Computed values

formula  space group  method  band gap Eg including spin-orbit coupling (r2SCAN) [eV]
C4H12Cl3N4O2Rh  P-1, triclinic  r2SCAN+SOC  2.84
Ba6PtTi5O18  P3m1  r2SCAN+SOC  2.16